Computed values

orthorhombic Ta₂MoPt₅ (space group Cmmm, No. 65) by DFT-r2SCAN -> a-axis length 7.855 Å, lattice constant b 8.134 Å, c lattice constant 3.913 Å, calculated density 19.04 g/cm3, mean nearest-neighbour (NN) spacing 2.763 Å, Mo–neighbour distance averaged over the 12 closest atoms 2.787 Å
monoclinic Zr₄NiSi₄ (space group C2/m, No. 12), neutral vacancy on the Zr sublattice (V(Zr)) (next to 3 Ni, 6 Si and 5 Zr), relative to the pure elements, supercell of 27 atoms by OFR2 (remark: doubtful: it includes the strain energy of another functional's geometry) -> formation energy E_f 3.91 eV
V2Pt (space group Fmmm), (001) surface, 5.9 Å film by DFT-HSE06 -> calculated energy gap 0.00 eV
monoclinic In₄AlP₂Sb₃ (space group C2, No. 5), (100) facet, film thickness 9.7 Å by DFT-HSE06 -> calculated lowest direct band-gap energy E_dir 1.547 eV
monoclinic CoNi₅ (space group P2/m, No. 10), (001) facet, film thickness 6.0 Å by DFT-r2SCAN -> total magnetic moment per atom 0.96 Bohr magnetons per atom
NiAlP, (110) film, thickness t ≈ 12 Å (ordered-cell indices), In substitution at the outermost Al sites by SOGGA -> electron work function 4.21 eV
tetragonal Sr₂Au₃Al₄Sb (space group P-4m2, No. 115), Zn substitutional on Au (Zn(Au)) (4-fold site), substitution level 1/12 by vdW-DF3-opt2 (remark: doubtful: it includes the strain energy of another functional's geometry) -> substitutional energy 0.72 eV
tetragonal Ag₄CuZn₅ (space group P4/mmm, No. 123), (110) facet, film thickness 6.3 Å by r2SCAN+SOC -> electron work function 4.52 eV
Ti4CoNi3Si4 (space group Pm) by DFT-r2SCAN -> calculated density 5.768 g/cm3, mean nearest-neighbour (NN) spacing 2.379 Å, a-axis length 6.128 Å, lattice constant b 3.642 Å, c lattice constant 6.951 Å, conventional-cell β 90.29 °
barytocalcite BaCaC₂O₆, Si substitutional on C (Si(C)) (site 2 of 2), substitution level 1/8 by DFT-HSE06 (remark: doubtful: the cells may differ in a second way, such as a distortion that only some of them made, so their differences needn't come from the stated change) -> ⟨d_NN⟩ (dopant site, 3-fold coordination) 1.591 Å
L21 YPd₂Sn, (110) facet, film thickness 9.5 Å by DFT-r2SCAN -> N(E) within ~0.2 eV of E_F 0.595 states/eV per atom
tetragonal MgIn₈ (space group I4/mmm, No. 139), Zn substitutional on Mg (Zn(Mg)), substitution level 1/4 by HISS (remark: doubtful) -> N(E) within ~0.4 eV of E_F 0.403 states/eV per atom